Ba2UZnO6 (space group No. 225), (001)-plane biaxial strain: +4.5% by r2SCAN+rVV10 → calculated Eg 1.9 eV
Cu2ZnZrSe4 (space group No. 42) by r2SCAN → volume 23 Å³ per atom
pseudobrookite-type aluminum titanate by HSE06 → calculated minimum direct energy gap 4.971 eV
infinite-layer CaCuO2 by r2SCAN → E_form -2.0 eV atom⁻¹
phosphorus trifluoride (PF3) (space group No. 40), (100)-plane biaxial strain: +1.5% by PBEsol+D3 → calculated Eg 5.8 eV
Cd2SnZn2Te5 (space group No. 8) by MVS (remark: doubtful: the cells may differ in a second way, such as a distortion that only some of them made, so their differences needn't come from the stated change) → calculated Eg 1.1 eV
Mn5FeC2 (space group No. 31), external pressure of 2 GPa by r2SCAN → a-axis lattice constant 6.566 Å, unit cell dimension b 4.902 Å, unit-cell edge length c 4.394 Å, ρ 8.326 g/cc, mean NN distance 1.954 Å, smallest first-neighbour distance of carbon 1.929 Å
Fe4Ir (space group I4/m) by PET-OMat-S (machine-learned potential) → B0 142 GPa
IrCoCu2Al6 (space group P3m1), +6.75% shear strain between [0001] and [1-100] by PBEsol → average DOS within approximately ±0.2 eV of the Fermi level 0.268 states/eV per atom, total energy per atom referenced to zero strain 17.19 meV atom⁻¹, tangential stress 5.388 GPa
CuNiPt2 (space group No. 2) by r2SCAN (remark: doubtful) → magnetization M 0.3 Bohr magnetons per atom
BaMg4GeSi2 (space group No. 123) by LDA → calculated Eg 0.0 eV
Ag12NiIn3 (space group P4/mmm), +1.2% uniaxial strain along [001] by PBEsol → volume 17 Å³ per atom
Mg3HgS4 (space group No. 25) by PBEsol (remark: doubtful) → hole effective mass mh* harmonically averaged over directions 0.854 m0
niobium monoxide (NbO) (space group No. 129) by HSE06 (remark: doubtful: it includes the strain energy of another functional's geometry) → E_form -1.8 eV atom⁻¹ [expt.: NbO (Pm-3m): formation enthalpy -98 kcal/mol (298 K)]
Rb2SrSn2Se4 (space group C2/m), on the lattice of Rb2SrSn2S4 by PBEsol (remark: doubtful) → hole effective mass mh* harmonically averaged over directions 0.597 m0
scandium disilicide (ScSi2) (space group No. 63) by r2SCAN → E_form -0.5 eV atom⁻¹